crystal & case & method & remark & ¹⁷O quadrupole coupling C_Q (eQV_zz/h) [MHz] & electric-field-gradient (EFG) asymmetry η \\
\hline
underdense amorphous InGaZnO₄ of density 5.24 g/cm³ & O atom (bonded to 2 In and 1 Zn; 3.19 Å from the defect) at interstitial H (charge -1; as H on metal; nearest metals Ga at 1.5 Å, Zn at 2.7 Å, Ga at 2.8 Å, Ga at 3.0 Å and In at 3.0 Å) & r2SCAN & such values missed their lab check; a learned potential made the glass; usually not the lowest form at this charge & 4.66 & 0.45 \\